When rocksalt strontium monoselenide (space group Fm3̄m) is calculated with r2SCANh, the maximum phonon frequency at Γ with the non-analytical term correction is 204 cm-1 and the LO(Γ) frequency is 204 cm-1. Experimentally, SrSe (Fm-3m) has a zone-centre LO phonon of 201 cm⁻¹.